With r²SCAN+U+rVV10, we obtain for RbFe(CO<sub>3</sub>)(SeO<sub>3</sub>) in R3 a ρ of 3.91 g/cm3 and an E<sub>hull</sub> (compound itself excluded from the hull) of 61 meV/atom.

With HSE, we obtain for Li<sub>31</sub>Zr<sub>16</sub>N<sub>31</sub> in Cm a calculated band gap in the presence of spin-orbit coupling of 1.45 eV.

Calculations on the (001) surface of ZnGeO3 in C2/c with the study of adsorption in HSE06 (starting from r²SCAN's structures) (remark: at this coverage) yield a H adsorption energy (HSE06) of 1.28 eV.

Calculations on Pt<sub>14</sub>CuGe in P-1 (ISPIN = 1) with r²SCAN yield a V/N of 15.1 Å³ per atom.

Calculations on GeNbO3F in P21/c with r²SCAN+rVV10 yield a formation energy of -2.47 eV/atom.

With HSEsol, we obtain for Zn<sub>2</sub>OS in Pna2<sub>1</sub> a formation energy of -1.23 eV/atom.

With r²SCAN+rVV10, we obtain for CsTa3SnSb2 in C2/m, #12 a modulus of rigidity (G) of 27 GPa and a Young's modulus E of 67 GPa.

With r²SCAN+rVV10, we obtain for Cs2Na in P63/mmc a formation energy of 0.06 eV/atom.

With r²SCAN+rVV10, we obtain for GdBi17Te17Se18S in P1 (remark: the magnetic order is undecided) a highest magnetic moment on any atom of 6.99 Bohr magnetons, a magnetic polarization J of 0.05 T and an E(lowest non-FM order) − E(FM) of 0.0 meV per magnetic atom.

Calculations on a H interstitial in Pb<sub>4</sub>CdTe<sub>5</sub> in I4/m with r²SCAN+rVV10 yield a relaxation volume of one H interstitial of 9.2 Å^3 and a ΔM<sub>tot</sub> of the cell on adding one H atom of 0.00 Bohr magnetons.

With r²SCAN, we obtain for Re<sub>3</sub>MnIr<sub>4</sub> in Pmm2 an rms Fermi velocity of 3.09 10⁵ m/s, a plasma frequency along the a axis of 3.45 eV, a ħω_p,b of 3.52 eV and a c-axis plasma energy ħω_p of 3.11 eV.

Calculations on HfZr<sub>2</sub>O<sub>6</sub> in P2<sub>1</sub>/c with r²SCAN yield an incompressibility of 193 GPa.

Calculations on LiScRh4Ga2 in R-3m with r²SCAN yield a ρ of 9.05 g/cm3, an E<sub>hull</sub> (compound itself excluded from the hull) of 9 meV/atom, an atomisation energy per atom of 4.94 eV/atom and a density of states at the Fermi level of 0.36 per eV per atom.

With r²SCAN+rVV10, against HSE06's band edges, we obtain for an In-on-Sn substitution in Mg<sub>2</sub>HfSn<sub>3</sub>I<sub>14</sub> in P1 (remark: relaxed again to a c axis 9% shorter than its try's) a depth of the donor charge transition level from the CBM of 1.26 eV, an acceptor ionization energy of 1.14 eV and a deepest defect level measured from the nearest band edge of 1.01 eV.

With r²SCAN+rVV10, we obtain for BaY2PdO5 in P4/mbm a modulus of rigidity (G) of 72 GPa and a Young's modulus E of 187 GPa.

Calculations on KLa<sub>3</sub>B<sub>24</sub> in Im-3m with r²SCAN yield a formation energy of -0.54 eV/atom.